tetragonal Fe3Pt2 intermetallic [No. 139], (101) surface plane, film thickness 7.9 Å
functional: WC
calculated E_g: 0.00 eV

tetragonal beryllium cadmium selenide BeCd4Se5 [No. 82], As substituting for Se (As_Se) (next to 4 Cd), site fraction 1/15
functional: HSE06 hybrid DFT
calculated widest DOS gap near the Fermi level E_F: 0.992 eV
calculated occupied-unoccupied gap: 0.380 eV
total spin moment per cell: 1 Bohr magnetons
maximum spin magnetic moment on a single atom: 0.395 Bohr magnetons

trigonal potassium aluminum fluoride K2AlF6 (11-20) [No. 164], film thickness 11.2 Å
functional: HISS
remark: doubtful: a missing or small moment may come from starting with too little spin, or none
calculated E_g: 0.00 eV

CsTaP2O8 [C2/m], neutral P interstitial, 48-atom cell
functional: HSE06 hybrid DFT
remark: doubtful
calculated widest DOS gap near the Fermi level E_F: 2.032 eV

Sr5Ge2Si [I4/mcm]
functional: r2SCAN meta-GGA
electronic DOS in a window of about ±0.4 eV centered on the Fermi energy: 0.424 states/eV per atom

orthorhombic ordered Sc0.8Ga0.2N (001) [No. 71], film thickness 7.8 Å
functional: optPBE-vdW
remark: doubtful: it includes the strain energy of another functional's geometry
E_surf: 3.13 J/m2

tetragonal SrCo2Ga2 intermetallic [No. 139]
functional: r2SCAN meta-GGA
ΔE_f: -0.14 eV atom⁻¹

tetragonal MnPd4Al5 intermetallic [No. 123]
functional: PBEsol+DMFT
largest long-lived d-shell local moment in the paramagnetic state: 2.509 Bohr magnetons
largest instantaneous d-shell moment m_inst: 2.912 Bohr magnetons

CdSnO3 [R3c]
functional: DFT (PBEsol)
hole effective mass (harmonic mean over directions): 2.068 mₑ
Voigt–Reuss–Hill shear modulus: 72.12 GPa
modulus of elasticity (Hill average): 188.7 GPa
second-order elastic constant C11: 297.4 GPa
second-order elastic constant C12: 144.5 GPa

monoclinic ordered In0.75Ga0.125Al0.125N [No. 6], neutral vacancy on the N sublattice (V_N) (site 8 of 8), simulation box of 32 atoms
functional: DD-PBE0
remark: doubtful: the moment doesn't fit the electron count, so bands are partly filled on this k-mesh
calculated widest DOS gap near the Fermi level E_F: 1.248 eV
calculated occupied-unoccupied gap: 0.000 eV
total spin moment per cell: 0.750 Bohr magnetons
maximum spin magnetic moment on a single atom: 0.040 Bohr magnetons

HfZrTi3N5 [I4mm], neutral Ti vacancy (site 1 of 3), 50-atom cell
functional: r2SCAN+SOC
electronic DOS in a window of about ±0.4 eV centered on the Fermi energy: 0.369 states/eV per atom

tetragonal AsTeU [No. 129], P substituting for Te (P_Te), site fraction 1/8
functional: HISS
remark: doubtful: the cells may be in different spin or electronic states, so their differences needn't come from the stated change
total spin moment per cell: 19.08 Bohr magnetons
maximum spin magnetic moment on a single atom: 2.610 Bohr magnetons